Nb2ZrCN2 (P3m1) by r²SCAN → volume 11.4 Å^3/atom